- Ge3Si (11-20) [R3m], 12.0 Å thick hydrogen-passivated film: DFT (LDA) electron affinity χ 3.67 eV
- Fe3Ni (110) [Fm-3m], 7.9 Å thick layer: DFT-PBEsol ⟨d_NN⟩ 2.394 Å, distance between the top and bottom atomic planes of the slab 5.945 Å, shortest nearest-neighbor distance 2.365 Å
- LiAl, slab model of the (110) surface, about 11 Å thick, with cadmium in place of the outermost lithium: DFT-PBE ⟨d_NN⟩ 2.750 Å, height difference Δz between the highest and lowest atoms 10.53 Å, nearest-neighbour separation between a substitutional atom and the host film 2.789 Å
- Fe3Cu [Pm-3m]: PET-OMat-S (machine-learned potential) largest normal-mode wavenumber at the simulation cell's Brillouin-zone center 286.5 cm-1, alloy formation energy referenced to the Fm-3m phases of iron and copper 45.57 meV/atom
- InAlPSb [R3m], (11-20) surface, 4.3 Å film: DFT-PBE ionization potential 5.34 eV
- In2CTe [R3m], (11-20) surface, 3.9 Å film: WC ionization potential 4.96 eV
- MoN [P6_3/mmc], B_i[0], 32-atom supercell, N-rich conditions: DFT-PBEsol defect formation enthalpy ΔH_f 3.72 eV
- Fe2InSb [P-6m2], P substituting for Sb (6-fold site), 16.7% P: DFT-PBEsol electronic density of states near the Fermi level (within about 0.4 eV) 0.816 states/eV per atom, spin polarisation near the Fermi level -30.31 %, cell spin magnetic moment 23.37 μ_B, largest on-site spin moment 2.311 μ_B
- CdO [Fm-3m], (001) surface, 11.8 Å film: DFT-PBEsol (remark: doubtful) work function 4.94 eV
- Co5Os [R32]: PET-OMat-S (machine-learned potential) G_Hill 116.6 GPa, VRH-averaged elastic modulus E 282.2 GPa, largest normal-mode wavenumber at the simulation cell's Brillouin-zone center 276.9 cm-1, alloy formation energy referenced to the P63/mmc phases of osmium and cobalt 84.47 meV/atom, Hill-averaged Poisson ratio 0.210, v_L (polycrystal) 5.136 km/s
- Ge5Si11 [Pm], Ge_i[0], 32-atom supercell, Si-rich conditions: DFT-PBEsol defect formation enthalpy ΔH_f 3.13 eV
- Bi2O2Se (101) [I4/mmm], 7.5 Å thick layer: DFT-PBE calculated E_gap 1.72 eV